r²SCAN+U with independent particles and r²SCAN+U's gap run on orthorhombic LaVO3, gap: own, wavelength: 589, thickness: 500 finished: optical absorption coefficient α at 589 nm = 0.74 per μm, theoretical maximum solar cell efficiency for a film 500 nm thick = 25.5 %, ion-clamped dielectric constant within the independent-particle approximation (IPA) = 6.45